Simulation summary

[HSE06] monoclinic In₂Te₅(20-1) in C2/m, top layer Te, then Te and In, from the bulk band edges: electron affinity = 4.1 eV
[r²SCAN with HSE06 band edges] orthorhombic TiLa₂O₅, oxygen vacancy (VO), Wyckoff site 4c, atomic coordinates 0.26, 0.25, 0.38 (remark: further charges may be stable): zero-phonon energy for hole capture at a centre of charge +1 = 4.04 eV, Franck–Condon shift for hole capture at charge +1 = 1.22 eV, mean phonon energy ħω for hole capture at q = +1 = 55 meV, lower bound on the Huang–Rhys factor S for hole capture in charge state +1 = 22.1, classical barrier ΔE_b for non-radiative hole capture in the +1 charge state = 1.63 eV, emission peak energy for radiative hole capture in charge state +1 = 2.82 eV